DFT results

According to PBEsol on HSE06 bands with spin–orbit coupling, 2H-Si0.5Ge0.5 (under 3 GPa) (remark: doubtful: the k-mesh, or the interpolation on it, may be too coarse) has a 300 K hole mobility μ_p, avg. over crystal directions of 6073 cm²/(V s), a basal-plane μ_p at 300 K of 7806 cm²/(V s) and a hole mobility along the c axis at 300 K of 2607 cm²/(V s).
According to PBEsol on HSE06 bands with spin–orbit coupling, AlB3P4 [Cm] (remark: doubtful) has a 300 K hole mobility μ_p, avg. over crystal directions of 783.3 cm²/(V s), a mean mobility of holes parallel to the strained plane at 300 K of 362.8 cm²/(V s) and a 300 K hole mobility in the direction normal to the strained plane of 1624 cm²/(V s).
According to PBEsol on HSE06 bands with spin–orbit coupling, 3R-molybdenum(IV) telluride (ε_biax = -1.5% in the (0001) plane) has a 300 K hole mobility μ_p, avg. over crystal directions of 109.3 cm²/(V s) and a mean mobility of holes parallel to the strained plane at 300 K of 163.5 cm²/(V s).
When SiC (4H, P63mc) is measured, the hole mobility is 115 cm²/(V s). At the PBEsol on HSE06 bands with spin–orbit coupling level, carborundum [Imm2] (remark: doubtful) shows a 300 K hole mobility μ_p, avg. over crystal directions of 798.5 cm²/(V s).
At the PBEsol on HSE06 bands with spin–orbit coupling level, wurtzite beryllium monosulfide [P63mc] (ε_biax = +0.75% in the (11-20) plane) shows a 300 K hole mobility μ_p, avg. over crystal directions of 177.0 cm²/(V s), a mean mobility of holes parallel to the strained plane at 300 K of 109.6 cm²/(V s) and a 300 K hole mobility in the direction normal to the strained plane of 311.9 cm²/(V s).
At the PBEsol on HSE06 bands with spin–orbit coupling level, LiAuH2 [R-3m] (+1.5% [0001] uniaxial strain) (remark: doubtful) shows a 300 K hole mobility μ_p, avg. over crystal directions of 628.5 cm²/(V s), a μ_p (∥ stress, 300 K) of 135.0 cm²/(V s) and a μ_p (⊥ stress, avg., 300 K) of 875.3 cm²/(V s).
According to PBEsol on HSE06 bands with spin–orbit coupling, AlBP2 [P-4m2] (remark: doubtful) has a 300 K hole mobility μ_p, avg. over crystal directions of 466.0 cm²/(V s), a hole mobility along the c axis at 300 K of 451.6 cm²/(V s) and a μ_p (⊥ stress, avg., 300 K) of 462.4 cm²/(V s).
According to PBEsol on HSE06 bands with spin–orbit coupling, LiMgP [R-3m] (remark: doubtful) has a 300 K hole mobility μ_p, avg. over crystal directions of 45.47 cm²/(V s) and a basal-plane μ_p at 300 K of 22.41 cm²/(V s).
According to PBEsol on HSE06 bands with spin–orbit coupling, SnSi3 [R3m] (remark: doubtful: the k-mesh, or the interpolation on it, may be too coarse) has a 300 K hole mobility μ_p, avg. over crystal directions of 2774 cm²/(V s), a basal-plane μ_p at 300 K of 3768 cm²/(V s), a hole mobility along the c axis at 300 K of 783.9 cm²/(V s), a mean mobility of holes parallel to the strained plane at 300 K of 3768 cm²/(V s) and a 300 K hole mobility in the direction normal to the strained plane of 783.9 cm²/(V s).
According to PBEsol on HSE06 bands with spin–orbit coupling, Al2PSb [R3m] (at 1 GPa) (remark: doubtful: the k-mesh, or the interpolation on it, may be too coarse) has a 300 K hole mobility μ_p, avg. over crystal directions of 660.0 cm²/(V s), a basal-plane μ_p at 300 K of 923.6 cm²/(V s) and a hole mobility along the c axis at 300 K of 132.7 cm²/(V s).
At the PBEsol on HSE06 bands with spin–orbit coupling level, NaMgSb [P4/nmm] shows a 300 K hole mobility μ_p, avg. over crystal directions of 69.35 cm²/(V s), a basal-plane μ_p at 300 K of 88.20 cm²/(V s) and a hole mobility along the c axis at 300 K of 31.65 cm²/(V s).
According to PBEsol on HSE06 bands with spin–orbit coupling, ordered In0.25Ga0.5Al0.25P [P-4m2] (ε_biax = +1% in the (001) plane) has a 300 K hole mobility μ_p, avg. over crystal directions of 141.4 cm²/(V s) and a mean mobility of holes parallel to the strained plane at 300 K of 146.3 cm²/(V s).
At the PBEsol on HSE06 bands with spin–orbit coupling level, TiSi2C3 [P3m1] (-3% [0001] uniaxial strain) shows a 300 K hole mobility μ_p, avg. over crystal directions of 155.9 cm²/(V s), a μ_p (∥ stress, 300 K) of 185.0 cm²/(V s) and a μ_p (⊥ stress, avg., 300 K) of 141.3 cm²/(V s).
At the PBEsol on HSE06 bands with spin–orbit coupling level, ordered Sn0.25Si0.25Ge0.5 [P-4m2] (ε_biax = -1.5% in the (001) plane) (remark: doubtful) shows a 300 K hole mobility μ_p, avg. over crystal directions of 3906 cm²/(V s) and a 300 K hole mobility in the direction normal to the strained plane of 3715 cm²/(V s).
At the PBEsol on HSE06 bands with spin–orbit coupling level, half-Heusler TiIrAs [F-43m] (-1% biaxial strain in the (001) plane) shows a 300 K hole mobility μ_p, avg. over crystal directions of 180.5 cm²/(V s), a mean mobility of holes parallel to the strained plane at 300 K of 185.8 cm²/(V s) and a 300 K hole mobility in the direction normal to the strained plane of 169.8 cm²/(V s).
At the PBEsol on HSE06 bands with spin–orbit coupling level, ordered Sc0.5In0.25Al0.25N [C2/m] (remark: doubtful) shows a 300 K hole mobility μ_p, avg. over crystal directions of 82.21 cm²/(V s) and a μ_p (⊥ stress, avg., 300 K) of 47.24 cm²/(V s).
At the PBEsol on HSE06 bands with spin–orbit coupling level, TeSe2 [C2] (-0.75% biaxial strain in the (010) plane) shows a 300 K hole mobility μ_p, avg. over crystal directions of 129.3 cm²/(V s), a mean mobility of holes parallel to the strained plane at 300 K of 169.5 cm²/(V s) and a 300 K hole mobility in the direction normal to the strained plane of 49.05 cm²/(V s).
According to PBEsol on HSE06 bands with spin–orbit coupling, tetragonal lead(II) titanate has a 300 K hole mobility μ_p, avg. over crystal directions of 61.66 cm²/(V s), a basal-plane μ_p at 300 K of 77.06 cm²/(V s), a hole mobility along the c axis at 300 K of 30.88 cm²/(V s), a μ_p (∥ stress, 300 K) of 77.06 cm²/(V s) and a μ_p (⊥ stress, avg., 300 K) of 53.97 cm²/(V s).
According to PBEsol on HSE06 bands with spin–orbit coupling, Ge2Si [P3m1] (ε_biax = -2.25% in the (0001) plane) has a 300 K hole mobility μ_p, avg. over crystal directions of 5512 cm²/(V s), a mean mobility of holes parallel to the strained plane at 300 K of 7609 cm²/(V s) and a 300 K hole mobility in the direction normal to the strained plane of 1319 cm²/(V s).
According to PBEsol on HSE06 bands with spin–orbit coupling, ordered In0.25Ga0.25Al0.5P [P-42m] has a 300 K hole mobility μ_p, avg. over crystal directions of 136.0 cm²/(V s), a basal-plane μ_p at 300 K of 142.0 cm²/(V s) and a hole mobility along the c axis at 300 K of 124.2 cm²/(V s).
At the PBEsol on HSE06 bands with spin–orbit coupling level, TiSiC2 [P-4m2] (at 4.5 GPa) shows a 300 K hole mobility μ_p, avg. over crystal directions of 252.4 cm²/(V s), a basal-plane μ_p at 300 K of 154.3 cm²/(V s) and a hole mobility along the c axis at 300 K of 448.6 cm²/(V s).
According to PBEsol on HSE06 bands with spin–orbit coupling, HfPtS4 [P-3m1] (remark: doubtful) has a 300 K hole mobility μ_p, avg. over crystal directions of 16.23 cm²/(V s), a basal-plane μ_p at 300 K of 11.78 cm²/(V s) and a hole mobility along the c axis at 300 K of 25.15 cm²/(V s).
At the PBEsol on HSE06 bands with spin–orbit coupling level, tin monocarbide [P42/mnm] (remark: doubtful) shows a 300 K hole mobility μ_p, avg. over crystal directions of 171.9 cm²/(V s), a basal-plane μ_p at 300 K of 197.1 cm²/(V s) and a hole mobility along the c axis at 300 K of 121.3 cm²/(V s).
According to PBEsol on HSE06 bands with spin–orbit coupling, SnPtS4 [P-3m1] (remark: doubtful) has a 300 K hole mobility μ_p, avg. over crystal directions of 14.89 cm²/(V s), a basal-plane μ_p at 300 K of 13.42 cm²/(V s) and a hole mobility along the c axis at 300 K of 17.82 cm²/(V s).
At the PBEsol on HSE06 bands with spin–orbit coupling level, GeSi3 [P-6m2] (-2% biaxial strain in the (0001) plane) (remark: doubtful) shows a 300 K hole mobility μ_p, avg. over crystal directions of 3733 cm²/(V s) and a mean mobility of holes parallel to the strained plane at 300 K of 4874 cm²/(V s).
According to PBEsol on HSE06 bands with spin–orbit coupling, silicon monophosphide [R3m] (under 1 GPa) (remark: doubtful) has a 300 K hole mobility μ_p, avg. over crystal directions of 370.0 cm²/(V s) and a hole mobility along the c axis at 300 K of 783.3 cm²/(V s).
As measured, unstrained GaP (zincblende, F-43m) has a hole mobility of 150 cm²/(V s) (300 K). At the PBEsol on HSE06 bands with spin–orbit coupling level, wurtzite GaP [P63mc] (-0.75% biaxial strain in the (11-20) plane) shows a 300 K hole mobility μ_p, avg. over crystal directions of 349.6 cm²/(V s), a mean mobility of holes parallel to the strained plane at 300 K of 419.2 cm²/(V s) and a 300 K hole mobility in the direction normal to the strained plane of 210.4 cm²/(V s).
According to PBEsol on HSE06 bands with spin–orbit coupling, ordered TiPtGe0.5Si0.5 [P-4m2] (ε_biax = +1.2% in the (001) plane) (remark: doubtful: the result may have an error that comes from the set-up or the analysis) has a 300 K hole mobility μ_p, avg. over crystal directions of 98.01 cm²/(V s), a mean mobility of holes parallel to the strained plane at 300 K of 92.69 cm²/(V s) and a 300 K hole mobility in the direction normal to the strained plane of 108.7 cm²/(V s).
At the PBEsol on HSE06 bands with spin–orbit coupling level, ScAlN2 [P-4m2] (+1% biaxial strain in the (110) plane) shows a 300 K hole mobility μ_p, avg. over crystal directions of 57.69 cm²/(V s), a mean mobility of holes parallel to the strained plane at 300 K of 72.42 cm²/(V s) and a 300 K hole mobility in the direction normal to the strained plane of 28.22 cm²/(V s).
According to PBEsol on HSE06 bands with spin–orbit coupling, platinum disulphide [P63mc] has a 300 K hole mobility μ_p, avg. over crystal directions of 38.00 cm²/(V s), a basal-plane μ_p at 300 K of 36.74 cm²/(V s) and a hole mobility along the c axis at 300 K of 40.53 cm²/(V s).
At the PBEsol on HSE06 bands with spin–orbit coupling level, TaTe2H [R3m] (remark: doubtful) shows a 300 K hole mobility μ_p, avg. over crystal directions of 79.74 cm²/(V s), a basal-plane μ_p at 300 K of 96.46 cm²/(V s) and a hole mobility along the c axis at 300 K of 46.31 cm²/(V s).
At the PBEsol on HSE06 bands with spin–orbit coupling level, SnSi2 [I-4m2] (ε_biax = -1% in the (001) plane) shows a 300 K hole mobility μ_p, avg. over crystal directions of 5119 cm²/(V s) and a mean mobility of holes parallel to the strained plane at 300 K of 5281 cm²/(V s).